Simulation summary

According to PBEsol on HSE06 geometries, the F(i)–v(Ge) center in diamond-cubic Ge (Fd-3m) (at the measured lattice, charge -2, spin 1/2, about C1 symmetry, nucleus: Ge with 4 Ge at 2.46 to 2.49 Å, 4.26 Å from the atom with the most spin) (remark: probably depends on the cell's size; sensitive to the k-mesh; the isotropic part lacks core polarization) has an a_iso(⁷³Ge) of -9.29 MHz and a b(⁷³Ge) (hyperfine tensor with A∥ = a + 2b) of -1.65 MHz.
At the DD-PBE0 on HSE06 geometries level, the v(Si)–v(Ge) center in zinc-blende GeSi (an ordered alloy, charge +1, spin 1/2, about Cs symmetry, nucleus: Ge with 3 Si at 2.38 to 2.40 Å, 6.11 Å from the atom with the most spin) (remark: the isotropic part lacks core polarization) shows an a_iso(⁷³Ge) of -52.6 MHz and a b(⁷³Ge) (hyperfine tensor with A∥ = a + 2b) of -9.46 MHz.
According to r2SCAN on HSE06 geometries, the v(O)–v(Ge) center in argutite (GeO2) (charge -1, spin 1/2, about Cs symmetry, nucleus: Ge with 6 O at 1.75 to 1.99 Å, 4.3 Å from the atom with the most spin) (remark: the isotropic part lacks core polarization) has an a_iso(⁷³Ge) of 1.79 MHz and a b(⁷³Ge) (hyperfine tensor with A∥ = a + 2b) of 0.01 MHz.